| compound | case | theory | isotropic ¹⁴N hyperfine coupling a [MHz] | axial ¹⁴N hyperfine coupling b (A∥ = a + 2b) [MHz] | quadrupole coupling eQVzz/h of ¹⁴N [MHz] | net spin on the atom (in its Voronoi cell) [electrons] |
|---|---|---|---|---|---|---|
| aluminum nitride | Ti-Be pair (Ti_{Al}–Be_{Al}), charge -1, spin 1/2, about Cs symmetry, nucleus: N with 1 Be at 1.83 Å, 2 Al at 1.85 Å and 1 Ti at 1.91 Å, 1.91 Å from the atom with the most spin | DD-PBE0 on HSE06 geometries | -3.21 | 0.23 | -1.13 | -0.012 |